In-Zn-O in the amorphous phase (In:Zn at. ratio 5:1), O atom (bonded to 4 In; to 3 In without the defect; 2.33 Å from the defect) at an O vacancy with one H 3.7 Å away (charge -1; as H on metal; the missing O was bonded to 3 In; the metals nearest to the vacant site are In at 1.9 Å, In at 2.0 Å, In at 2.4 Å, In at 2.7 Å and Zn at 4.0 Å) by r2SCAN (remark: not checked against measurements; a learned potential made the glass; the structure isn't a minimum in HSE06; it may ionize in a larger cell; metals trap two of the electrons, and in HSE06 such forms are almost never as stable as charge +1; without the cell's charged background, about 0.2 eV higher per unit of positive charge; with the core hole its sign may differ) => initial-state oxygen 1s core-electron binding energy minus its mean value in the film without defects -0.18 eV, initial-state chemical shift of the O 1s XPS binding energy from the same atom's defect-free value 0.09 eV